| compound | functional | specific resistance [fΩ m²] |
|---|---|---|
| a Σ13(510) grain boundary in W with C in hole 1 and Si for its roomy atom | LDA (SIESTA, on a learned potential's structure, single-ζ, mesh ang: 28, transmission mesh ang: 130) | 1.206 |
| Σ3(112) boundary in tungsten containing an interstitial silicon impurity at site 1 | r²SCAN (CP2K, on a learned potential's structure, mesh ang: 28, transmission mesh ang: 130) | 1.844 |
| a Σ19(116) grain boundary in Mo, second form, with S in hole 2 | r²SCAN (our DFT code, on a learned potential's structure, lead ang: 27, mesh ang: 28, transmission mesh ang: 130) | 1.192 |
| Cu Σ5(210) grain boundary with C at interstitial site 1 | r²SCAN (CP2K, on a learned potential's structure, mesh ang: 28, transmission mesh ang: 130) | 0.621 |
| a Σ3(111) grain boundary in W with O in hole 1 | r²SCAN (CP2K, on a learned potential's structure, mesh ang: 28, transmission mesh ang: 130) | 1.269 |
| S–C co-doped Σ13(510) boundary of molybdenum in a cell 2 times the base size (S in interstice 1, C in interstice 2) | r²SCAN (CP2K, on a learned potential's structure, mesh ang: 28, transmission mesh ang: 130) | 0.845 |
| Ru (10-13) grain boundary with C at interstitial site 1 and substitutional O at the tight site | LDA (SIESTA, on a learned potential's structure, basis: double-ζ polarised, grid ry: 400, mesh ang: 28, reach ang: 12, transmission mesh ang: 130) | 0.594 |
| molybdenum grain boundary with Σ7 misorientation and boundary plane (123) | LDA (SIESTA, unrelaxed, basis: single-ζ polarised, mesh ang: 24, reach ang: 9, transmission mesh ang: 90) | 0.693 |
| a (20-21) grain boundary in Ru | r²SCAN (CP2K, on a learned potential's structure, transmission mesh ang: 130) | 0.491 |
| Cu Σ9(114) grain boundary with a vacancy at the loose site | r²SCAN (our DFT code, on a learned potential's structure) | 0.283 |
| S-doped Ru (11-24) GB (interstitial site 1) | r²SCAN (CP2K, on a learned potential's structure, mesh ang: 28, transmission mesh ang: 130) | 0.653 |
| W Σ3(112) GB with two H interstitials (sites 1 and 3) | LDA (CP2K, on a learned potential's structure) | 1.131 |
| Σ = 5 (310) grain boundary in copper with a substitutional S solute occupying the roomy site | r²SCAN (our DFT code, on a learned potential's structure) | 0.903 |
| Σ11(332) grain boundary in W with B at interstitial site 2, O at interstitial site 3 and Si at the most open substitutional site | LDA (CP2K, on a learned potential's structure) | 1.506 |
| Ru (21-30) grain boundary with substitutional C at the loose site | r²SCAN (CP2K, on a learned potential's structure, f shell: True, mesh ang: 28, transmission mesh ang: 130) | 0.979 |
| O-doped Ru (31-40) GB (substitutional, tight site) | r²SCAN (CP2K, on a learned potential's structure, f shell: True, mesh ang: 28, transmission mesh ang: 130) | 0.922 |
| a Σ11(332) grain boundary in Cu with O in hole 1 | LDA (CP2K, on a learned potential's structure) | 0.475 |
| Ru (20-21) grain boundary with co-segregated S (interstitial position 1) and O (interstitial position 3) | LDA (CP2K, on a learned potential's structure, grid ry: 600, mesh ang: 28, transmission mesh ang: 130) | 0.875 |
| Mo Σ3(111) with substitutional O at the compressed GB site | LDA (CP2K, on a learned potential's structure, transmission mesh ang: 130) | 1.031 |
| a Σ11(113) grain boundary in Rh with C in hole 1 and H in hole 2 | LDA (CP2K, on a learned potential's structure, mesh ang: 28, transmission mesh ang: 130) | 0.556 |
| Σ3(111) boundary in tungsten containing an interstitial fluorine impurity at site 1 | r²SCAN (CP2K, on a learned potential's structure, mesh ang: 28, transmission mesh ang: 130) | 1.495 |
| a Σ5(210) grain boundary in Rh with F in hole 1 | r²SCAN (CP2K, on a learned potential's structure, mesh ang: 28, transmission mesh ang: 130) | 0.47 |
| Ir Σ5(210) grain boundary with C at interstitial site 1 | r²SCAN (CP2K, on a learned potential's structure, mesh ang: 28, transmission mesh ang: 130) | 0.688 |